Calculated properties

## CH2CHCH2 on the Si-terminated (111) surface of NiSi2
r²SCAN+rVV10//rev-vdW-DF2 results
remark: the same calculation in rev-vdW-DF2 missed its lab check
formation energy (against CH4(g) and H2(g)): 2.42 eV